First-principles data

an isolated pair of neutral Sc and Bi atoms (lowest electronic state found, relative to the separate atoms) was studied in scalar-relativistic ωB97M-V (remark: not checked against measurements; lacks spin-orbit coupling, which matters here), where its interatomic potential energy U(r) at r = 1.8 Å equals 8.677 eV, its interatomic potential energy U(r) at r = 2 Å equals 2.818 eV, its interatomic potential energy U(r) at r = 2.2 Å equals 0.105 eV and its interatomic potential energy U(r) at r = 2.4 Å equals -0.861 eV. Within scalar-relativistic r²SCAN, the isolated neutral Cr–Mo diatomic system (lowest-energy state found, with respect to the isolated atoms) (remark: not checked against measurements) is found to have an interatomic potential energy U(r) at r = 0.25 Å of 10321.4 eV, an interatomic potential energy U(r) at r = 0.3 Å of 6820.8 eV, an interatomic potential energy U(r) at r = 0.35 Å of 4544.7 eV, an interatomic potential energy U(r) at r = 0.4 Å of 3161.8 eV, an interatomic potential energy U(r) at r = 0.45 Å of 2270.5 eV and an interatomic potential energy U(r) at r = 0.5 Å of 1663.1 eV. the isolated neutral P–Pd diatomic system (lowest-energy state found, with respect to the isolated atoms) was studied in scalar-relativistic ωB97M-V (remark: not checked against measurements), where its interatomic potential energy U(r) at r = 0.6 Å equals 728.5 eV, its interatomic potential energy U(r) at r = 0.7 Å equals 443.7 eV, its interatomic potential energy U(r) at r = 0.8 Å equals 276.1 eV, its interatomic potential energy U(r) at r = 0.9 Å equals 166.9 eV, its interatomic potential energy U(r) at r = 1 Å equals 100.2 eV and its interatomic potential energy U(r) at r = 1.1 Å equals 60.48 eV. Within scalar-relativistic CCSD(T), the isolated neutral Mg–Y diatomic system (lowest-energy state found, with respect to the isolated atoms) (remark: not checked against measurements) is found to have an interatomic potential energy U(r) at r = 0.25 Å of 5517.9 eV, an interatomic potential energy U(r) at r = 0.3 Å of 3597.0 eV, an interatomic potential energy U(r) at r = 0.35 Å of 2459.0 eV, an interatomic potential energy U(r) at r = 0.4 Å of 1756.8 eV, an interatomic potential energy U(r) at r = 0.45 Å of 1299.5 eV and an interatomic potential energy U(r) at r = 0.5 Å of 976.3 eV. Within scalar-relativistic Hartree-Fock, the isolated neutral Co–Pb diatomic system (lowest-energy state found, with respect to the isolated atoms) (remark: not checked against measurements) is found to have an interatomic potential energy U(r) at r = 0.35 Å of 7867.5 eV, an interatomic potential energy U(r) at r = 0.4 Å of 5378.2 eV, an interatomic potential energy U(r) at r = 0.45 Å of 3806.8 eV, an interatomic potential energy U(r) at r = 0.5 Å of 2753.2 eV, an interatomic potential energy U(r) at r = 0.6 Å of 1469.3 eV and an interatomic potential energy U(r) at r = 0.7 Å of 820.8 eV. the isolated neutral He–Ni diatomic system (lowest-energy state found, with respect to the isolated atoms) was studied in scalar-relativistic LDA (remark: not checked against measurements), where its interatomic potential energy U(r) at r = 0.6 Å equals 64.24 eV, its interatomic potential energy U(r) at r = 0.7 Å equals 36.44 eV, its interatomic potential energy U(r) at r = 0.8 Å equals 20.41 eV, its interatomic potential energy U(r) at r = 0.9 Å equals 11.04 eV, its interatomic potential energy U(r) at r = 1 Å equals 5.657 eV and its interatomic potential energy U(r) at r = 1.1 Å equals 2.656 eV. Within scalar-relativistic Hartree-Fock, the isolated neutral Pb–Bi diatomic system (lowest-energy state found, with respect to the isolated atoms) (remark: not checked against measurements; lacks spin-orbit coupling, which matters here) is found to have an interatomic potential energy U(r) at r = 2 Å of 7.312 eV, an interatomic potential energy U(r) at r = 2.2 Å of 3.053 eV, an interatomic potential energy U(r) at r = 2.4 Å of 1.147 eV and an interatomic potential energy U(r) at r = 2.6 Å of 0.128 eV. Within scalar-relativistic ωB97M-V, the isolated neutral N–P diatomic system (lowest-energy state found, with respect to the isolated atoms) (remark: not checked against measurements) is found to have an interatomic potential energy U(r) at r = 0.8 Å of 67.28 eV, an interatomic potential energy U(r) at r = 0.9 Å of 35.70 eV, an interatomic potential energy U(r) at r = 1 Å of 16.13 eV, an interatomic potential energy U(r) at r = 1.1 Å of 4.683 eV, an interatomic potential energy U(r) at r = 1.2 Å of -1.668 eV and an interatomic potential energy U(r) at r = 1.3 Å of -4.886 eV. the isolated neutral He–Ne diatomic system (lowest-energy state found, with respect to the isolated atoms) was studied in scalar-relativistic LDA (remark: the same calculation in r2SCAN missed its lab check on noble gases' repulsion below 80 eV), where its interatomic potential energy U(r) at r = 0.05 Å equals 4239.1 eV, its interatomic potential energy U(r) at r = 0.07 Å equals 2733.2 eV, its interatomic potential energy U(r) at r = 0.1 Å equals 1660.7 eV, its interatomic potential energy U(r) at r = 0.125 Å equals 1184.7 eV, its interatomic potential energy U(r) at r = 0.15 Å equals 879.4 eV and its interatomic potential energy U(r) at r = 0.2 Å equals 520.5 eV. an isolated pair of neutral Se and Sn atoms (lowest electronic state found, relative to the separate atoms) was studied in scalar-relativistic r²SCAN (remark: not checked against measurements), where its interatomic potential energy U(r) at r = 1.3 Å equals 50.41 eV, its interatomic potential energy U(r) at r = 1.4 Å equals 32.06 eV, its interatomic potential energy U(r) at r = 1.5 Å equals 19.60 eV, its interatomic potential energy U(r) at r = 1.6 Å equals 11.05 eV, its interatomic potential energy U(r) at r = 1.8 Å equals 1.258 eV and its interatomic potential energy U(r) at r = 2 Å equals -3.001 eV. Within scalar-relativistic CCSD(T), an isolated pair of neutral F and Cl atoms (lowest electronic state found, relative to the separate atoms) (remark: not checked against measurements) is found to have an interatomic potential energy U(r) at r = 0.1 Å of 11322.6 eV, an interatomic potential energy U(r) at r = 0.125 Å of 7951.1 eV, an interatomic potential energy U(r) at r = 0.15 Å of 5871.4 eV, an interatomic potential energy U(r) at r = 0.2 Å of 3479.4 eV, an interatomic potential energy U(r) at r = 0.25 Å of 2192.5 eV and an interatomic potential energy U(r) at r = 0.3 Å of 1450.9 eV. Within scalar-relativistic Hartree-Fock, the isolated neutral Co–Ge diatomic system (lowest-energy state found, with respect to the isolated atoms) (remark: not checked against measurements) is found to have an interatomic potential energy U(r) at r = 0.25 Å of 9015.7 eV, an interatomic potential energy U(r) at r = 0.3 Å of 5874.7 eV, an interatomic potential energy U(r) at r = 0.35 Å of 4016.4 eV, an interatomic potential energy U(r) at r = 0.4 Å of 2698.8 eV, an interatomic potential energy U(r) at r = 0.45 Å of 1866.6 eV and an interatomic potential energy U(r) at r = 0.5 Å of 1333.8 eV. Within scalar-relativistic PBE0, the isolated neutral V–Pd diatomic system (lowest-energy state found, with respect to the isolated atoms) (remark: not checked against measurements) is found to have an interatomic potential energy U(r) at r = 1.2 Å of 41.70 eV, an interatomic potential energy U(r) at r = 1.3 Å of 24.67 eV, an interatomic potential energy U(r) at r = 1.4 Å of 14.23 eV, an interatomic potential energy U(r) at r = 1.5 Å of 7.907 eV, an interatomic potential energy U(r) at r = 1.6 Å of 4.105 eV and an interatomic potential energy U(r) at r = 1.8 Å of 0.061 eV. the isolated neutral O–I diatomic system (lowest-energy state found, with respect to the isolated atoms) was studied in scalar-relativistic LDA (remark: not checked against measurements), where its interatomic potential energy U(r) at r = 1.1 Å equals 38.68 eV, its interatomic potential energy U(r) at r = 1.2 Å equals 20.64 eV, its interatomic potential energy U(r) at r = 1.3 Å equals 9.678 eV, its interatomic potential energy U(r) at r = 1.4 Å equals 3.159 eV, its interatomic potential energy U(r) at r = 1.5 Å equals -0.603 eV and its interatomic potential energy U(r) at r = 1.6 Å equals -2.669 eV. the isolated neutral Os–Pb diatomic system (lowest-energy state found, with respect to the isolated atoms) was studied in scalar-relativistic r²SCAN (remark: not checked against measurements; lacks spin-orbit coupling, which matters here), where its interatomic potential energy U(r) at r = 1.2 Å equals 150.7 eV, its interatomic potential energy U(r) at r = 1.3 Å equals 97.98 eV, its interatomic potential energy U(r) at r = 1.4 Å equals 63.67 eV, its interatomic potential energy U(r) at r = 1.5 Å equals 41.31 eV, its interatomic potential energy U(r) at r = 1.6 Å equals 26.59 eV and its interatomic potential energy U(r) at r = 1.8 Å equals 9.251 eV. Within scalar-relativistic r²SCAN, the isolated neutral Ru–Ir diatomic system (lowest-energy state found, with respect to the isolated atoms) (remark: not checked against measurements) is found to have an interatomic potential energy U(r) at r = 0.4 Å of 7674.4 eV, an interatomic potential energy U(r) at r = 0.45 Å of 5323.1 eV, an interatomic potential energy U(r) at r = 0.5 Å of 3770.8 eV, an interatomic potential energy U(r) at r = 0.6 Å of 2041.3 eV, an interatomic potential energy U(r) at r = 0.7 Å of 1172.3 eV and an interatomic potential energy U(r) at r = 0.8 Å of 682.7 eV.